Simulation summary

monoclinic NdSBr in P21/c by r²SCAN+rVV10 → average on-site force constant of Nd 133 N/m, average on-site force constant of S 115 N/m, average on-site force constant of Br 54 N/m
BaSi2B2O8 in Pnma by DFT-r2SCAN → shortest B–O bond length 1.46 Å, shortest Si–O bond length 1.61 Å, shortest Ba–O bond length 2.66 Å
hexagonal ZnS in P63mc, for T = 600 K by DFT-r2SCAN → κL 11 W/(m·K), lattice thermal conductivity κ_pure of isotopically pure material 12 W/(m·K), lattice thermal conductivity at a grain size of 100 nm 5.7 W/(m·K), lattice thermal diffusivity 5.5 mm²/s, isochoric volumetric heat capacity 2.06 MJ/(m³ K), anharmonic linewidth/frequency (heat-capacity-weighted, %) 4.0
tetragonal KAlTe2 in I4/mcm, for T = 300 K by r²SCAN+rVV10 → intragrain lattice thermal conductivity along a for a grain size of 100 nm 0.91 W/(m·K), b-axis lattice thermal conductivity of a single 100 nm grain 0.91 W/(m·K), intragranular κ_lat along the c axis (grain size 100 nm) 3.7 W/(m·K)
orthorhombic ordered GeTe0.8S0.2 in Imm2, holes by r²SCAN + spin-orbit coupling (remark: The undoped crystal's own electrons and holes change the coefficient by 10 μV/K or more up to 10¹⁹ per cm³ at 600 K and up to 10¹⁹ at 900 K, and the second set's often at heavier doping and lower temperature too. Those values hang on the gap, and on giving electrons and holes the same relaxation time. r2SCAN usually makes a gap too narrow. HSE06 gives these bands a gap of 0.47 eV) → Seebeck coefficient (1e+18 cm⁻³ doping, 600 K) 212 uV/K, Seebeck coefficient (1e+19 cm⁻³ doping, 600 K) 279 uV/K, Seebeck coefficient (1e+20 cm⁻³ doping, 600 K) 164 uV/K, Seebeck coefficient (1e+21 cm⁻³ doping, 600 K) 71 uV/K
orthorhombic BaLu2O4 in Cmcm by DFT-r2SCAN → O a-axis RMS displacement at 298 K 0.078 Å, rms vibrational amplitude of O in the b direction at 298 K 0.082 Å, r.m.s. amplitude of thermal vibration of O along the c-axis at T = 298 K 0.078 Å
rhombohedral AlCr2VO6 in R3, for T = 600 K by r²SCAN+U → κL 11 W/(m·K), lattice thermal conductivity κ_pure of isotopically pure material 11 W/(m·K), lattice thermal conductivity at a grain size of 100 nm 7.8 W/(m·K), lattice thermal diffusivity 2.8 mm²/s, isochoric volumetric heat capacity 3.94 MJ/(m³ K), anharmonic linewidth/frequency (heat-capacity-weighted, %) 1.8
ScInIrO6 in P-31c, at 300 K by DFT-r2SCAN → intragrain lattice thermal conductivity along a for a grain size of 100 nm 5.7 W/(m·K), b-axis lattice thermal conductivity of a single 100 nm grain 5.7 W/(m·K), intragranular κ_lat along the c axis (grain size 100 nm) 5.1 W/(m·K)
clinopyroxene MgGeO3, for T = 600 K by DFT-r2SCAN → median free path of the heat carriers 28 nm, median group velocity of heat-carrying phonons 3.9 km s⁻¹, median relaxation time τ of the heat carriers 6.7 ps
hexagonal Al3BC in P63/mmc, electrons by r²SCAN + spin-orbit coupling (remark: The undoped crystal's own electrons and holes change the coefficient by 10 μV/K or more up to 10¹⁹ per cm³ at 900 K, and the second set's often at heavier doping and lower temperature too. Those values hang on the gap, and on giving electrons and holes the same relaxation time. r2SCAN usually makes a gap too narrow. HSE06 gives these bands a gap of 0.99 eV) → Seebeck coefficient (1e+18 cm⁻³ doping, 900 K) -289 uV/K, Seebeck coefficient (1e+19 cm⁻³ doping, 900 K) -386 uV/K, Seebeck coefficient (1e+20 cm⁻³ doping, 900 K) -212 uV/K, Seebeck coefficient (1e+21 cm⁻³ doping, 900 K) -87 uV/K
triclinic ZnInGaTe2Se2 in P1, for T = 300 K by r²SCAN+rVV10 → κ_lat (a axis) 4.4 W/(m·K), κL along b 4.7 W/(m·K), κL,c 5.8 W/(m·K)
triclinic ZnSnF4 in P-1, holes by HSE06 + spin-orbit coupling → maximum PF/τ at 300 K 10 ×10¹⁰ W/(m K² s), maximum PF/τ at 600 K 20 ×10¹⁰ W/(m K² s), maximum PF/τ at 900 K 28 ×10¹⁰ W/(m K² s)